Formula & Space group & System & Theory & Result \\
\hline
MgIr2Sn2 & #164 & +1.5% (11-20) biaxial strain & PET-OMat-S (machine-learned potential) & mean atomic volume 19.6 Å^3/atom \\
Ag2Ga2S3Te & C2 & +1.5% biaxial strain in the (010) plane & WC & computed energy band gap 0.69 eV \\
Mg6SSe5 & #12 & - & r2SCAN+D4 & average ε∞ 5.614; direction-averaged n(0) 2.369 \\
MgAg2SiS4 & #111 & - & DFT (r2SCAN) & computed energy band gap 1.64 eV \\